Calculated properties

In6AlGaAs6P2 (space group I4/mmm) by GGA-PBEsol -> computed VBM–CBM gap 0.0 eV
Y3Sb2Se (space group P-3m1, No. 164), (11-20) surface, 4.2 Å film by N12 -> computed VBM–CBM gap 0.0 eV
TiSiO4 (space group P63mc, No. 186), (10-10) surface, 4.8 Å film by r²SCAN -> computed VBM–CBM gap 1.1 eV
AlB2-type BaGa2 (space group P6/mmm, No. 191) by HSE -> computed VBM–CBM gap 0.0 eV
FeNb2S6 (space group Cm) by HSE06+D3 -> computed VBM–CBM gap 1.9 eV
Sn4PtS8Se2 (space group Cm, No. 8), 2D form, 2 layers by HSE06+D3(BJ) -> computed VBM–CBM gap 2.0 eV
Cd2OSe (space group Cmc21, No. 36), (1 1 0) surface, 7.2 Å film by HSE (remark: doubtful: the cells may differ in a second way, such as a distortion that only some of them made, so their differences needn't come from the stated change) -> computed VBM–CBM gap 2.2 eV
LaMoO4 (space group C2/c, No. 15), (0 1 0) surface, 11.4 Å film by PBEsol+DMFT -> computed VBM–CBM gap 0.8 eV
CoSn4 (space group Ccce, No. 68), (0 1 0) surface, 5.7 Å film by HSE -> computed VBM–CBM gap 0.0 eV
TaRu3Co2Al4 (space group Amm2, No. 38), (0 1 0) surface, 8.4 Å film by BEEF-vdW -> computed VBM–CBM gap 0.0 eV
MgCuAs (space group P63mc, No. 186) by mTASK -> computed VBM–CBM gap 0.9 eV
MoNi2Zn, (110) film, about 7 Å thick, with Ti for the outermost Mo by HSE -> computed VBM–CBM gap 0.0 eV